monoclinic In2Ga2AlAs2P3 (space group #8) by PBEsol+D3(BJ) (remark: doubtful: it includes the strain energy of another functional's geometry) -> energy of mixing ΔE_mix (reference states: In2Ga2AlP5 and In2Ga2AlAs5, both in space group Cm) 3.467 meV atom⁻¹
In2Ga2AlAs3P2 (space group Cm) by r²SCAN (remark: doubtful: it includes the strain energy of another functional's geometry) -> energy of mixing ΔE_mix (reference states: In2Ga2AlP5 and In2Ga2AlAs5, both in space group Cm) 7.331 meV atom⁻¹